DFT results

Task: estimate the r²SCAN+rVV10 result for rhombohedral titanium tin fluoride (TiSnF₆) (R3̄, rhombohedral).
Answer: mass density 4.71 g/cc and cohesive energy E_c 4.91 eV per atom

Task: estimate the DFT-r2SCAN result for tetragonal intermetallic TaHgPbBi (P4/nmm, tetragonal).
Answer: mass density 12.67 g/cc, cohesive energy E_c 3.27 eV per atom and N(E_F) 0.634 per eV per atom

Task: estimate the DFT-r2SCAN result for orthorhombic Sr₂GeTeSe₃ (Ama2, orthorhombic).
Answer: formation energy -1.4 eV per atom

Task: estimate the DFT-r2SCAN result for monoclinic K₂Bi₂Ta₂WO₁₂ (Pc, monoclinic) (NSP calculation).
Answer: computed energy gap 1.6 eV